First-principles data

crystal & case & method & remark & interatomic distance of the F-Si bond (adsorbate to substrate) [Å] & interatomic distance of the F-Ge bond (adsorbate to substrate) [Å] & height relative to the topmost heavy atom of the surface before adsorption [Å] \\
\hline
Si0.5Ge0.5(100)-(2×1), with one Cl on each dimer atom & F atom (bonded to Si and Ge of the surface) of reacted XeF2 (split into Xe (with no bond to the surface), F (on Ge and Si) and F (on Si)), coverage 0.82 per nm² & r2SCAN+rVV10 & one random arrangement of the alloy; other products may be lower & 1.77 & 2.02 & -1.5 \\